DFT results

RbNiCl₃ (rubidium nickel chloride) in #221 by DFT-PBE -> net magnetization 0.00 μB/atom
Ba₂RuH₆ in #225 by hybrid DFT (HSE06) -> calculated bandgap 3.20 eV